DFT results

orthorhombic Ca2Rh4GaSn3 (C222, #21), point defect Pb(Sn) (4-fold site), 1 in 9
functional: hybrid DFT (HSE06)
D(E) averaged from about 0.4 eV below to about 0.4 eV above EF: 0.384 states/eV per atom

tetragonal LaZnAl2Si (I4mm, #107)
functional: WC
D(E) averaged from about 0.4 eV below to about 0.4 eV above EF: 0.451 states/eV per atom

hexagonal Ti2RhPtGa2 (P-6m2, #187)
functional: OFR2
D(E) averaged from about 0.4 eV below to about 0.4 eV above EF: 0.611 states/eV per atom

orthorhombic Ti2As (Pnma, #62), point defect Sn(As), 1 in 8
functional: r²SCAN-L
D(E) averaged from about 0.4 eV below to about 0.4 eV above EF: 0.885 states/eV per atom

tetragonal FeIr2Pt (I-4m2, #119)
functional: r²SCAN+rVV10
D(E) averaged from about 0.4 eV below to about 0.4 eV above EF: 0.768 states/eV per atom
spin polarisation near the Fermi level: -7.04 %
largest local magnetic moment (spin contribution): 3.352 μ_B

hexagonal CaCo6As4 (P-6m2, #187), point defect Rh(Co) (11-fold site), 1 in 18
functional: SOGGA
D(E) averaged from about 0.4 eV below to about 0.4 eV above EF: 0.677 states/eV per atom

fcc Ag, point defect Ge(Ag), 1 in 27
functional: HSEsol
remark: doubtful
D(E) averaged from about 0.4 eV below to about 0.4 eV above EF: 0.239 states/eV per atom

L12 TiPt3 (Pm-3m, #221), point defect Sn(Ti), 25% Sn
functional: optB88-vdW
D(E) averaged from about 0.4 eV below to about 0.4 eV above EF: 0.533 states/eV per atom